DFT results

| compound | theory | remark | shortest adatom–F bond length at the global-minimum site [Å] | adsorption height at the most stable site, measured from the clean surface's topmost atom [Å] | atoms-in-molecules (AIM) charge at the lowest-energy site [e] | unsigned Hirshfeld spin moment of the adatom in its ground-state adsorption site [μ_B] |
|---|---|---|---|---|---|---|
| isolated Al atom on TiN(111) capped with a complete layer of F on the lattice sites of the next N layer | r2SCAN+rVV10 | the adatom is metastable, as it's lower once it enters or rearranges the surface; an idealized termination | 1.86 | 1.86 | 1.02 | 0.00 |